Calculated properties

trigonal barium lanthanum phosphide Ba₂LaP₂ (P3̄m1, trigonal); DFT-PBE; ρ 3.96 g/cm^3; formation energy with respect to competing phases 16 meV per atom; E_coh per atom 4.13 eV atom⁻¹; density of states at the Fermi level 0.52 per eV per atom
cubic Li-Ni-Al compound LiNiAl₂ (Fm3̄m, cubic); DFT-PBEsol; square-wire resistivity ρ (w = 8 nm, T = 300 K) 14.1 μΩ·cm
cubic rubidium cadmium fluoride; DFT (r2SCAN); atomic volume 17.3 Å^3/atom
tetragonal tantalum vanadium hydride TaVH₄ (I4₁/amd, tetragonal); DFT (r2SCAN); computed E_gap 0.00 eV
monoclinic cesium zirconium oxide Cs₂Zr₂O₅ (C2/m, monoclinic); r²SCAN+rVV10; ρ 4.80 g/cm^3; formation energy with respect to competing phases 54 meV per atom; E_coh per atom 6.12 eV atom⁻¹
Pt4SeS3 (I-42m); DFT (r2SCAN); total magnetic moment per atom 0.00 μ_B/atom
CaSn2 (Imma); DFT (r2SCAN); total magnetic moment per atom 0.00 μ_B/atom
hexagonal yttrium rhenium carbide YReC₂ (P6₃/mmc, hexagonal); r²SCAN, from the Fermi surface; direction-averaged plasma frequency 2.63 eV